{"compound": "IrZn2Ge", "space_group": "P6_3/mmc", "method": "r2SCAN", "remark": "metallic, and in good metals electrons carry most of the heat", "electronic thermal conductivity at 300 K from the Wiedemann–Franz law (PBEsol) [W/m-K]": 38, "Pugh's ductility index (B/G)": 2.68, "P-wave velocity VP [km s⁻¹]": 4.63, "transverse sound velocity [km s⁻¹]": 2.31, "average sound velocity [km s⁻¹]": 2.59, "Debye temperature θD [K]": 310, "glass limit of κ_lat [W/m-K]": 0.83}